Simulation summary

Crystal; Space group; Case; Theory; Remark; Defect formation energy [eV]
Mg5Zn3O8; Pm; neutral O vacancy (site 2 of 8), 32-atom cell, from the pure elements; hybrid DFT (HSE06); doubtful: it includes the strain energy of another functional's geometry; 5.53
Mg4Au2Sn; R-3m; neutral Mg vacancy (11-fold site), 28-atom cell, from the pure elements; SevenNet-l3i5 (machine-learned potential); -; 0.64
IrPt3Ge4; Pm; neutral Ge vacancy (next to 1 Ir and 5 Pt), 32-atom cell, from the pure elements; hybrid DFT (HSE06); doubtful: it includes the strain energy of another functional's geometry; 2.00
Al4N3P; Cmc21; neutral N vacancy (site 2 of 2), 48-atom cell, from the pure elements; r2SCAN+D4; doubtful: it includes the strain energy of another functional's geometry; 4.99